Simulation summary

CsAg3Se2 (C2/m) by r2SCAN+rVV10 → energy separation between the two highest valence bands 0.01 eV